Simulation summary

We ran MACE-MPA-0 (machine-learned potential) on NaLiCu2TiSe4 (P-42m) (remark: doubtful: the cell and its end members may not have kept one structure) and found that its mixing energy relative to NaCu3TiSe4 and NaLi3TiSe4 in the P-43m structure is -7.053 meV/atom.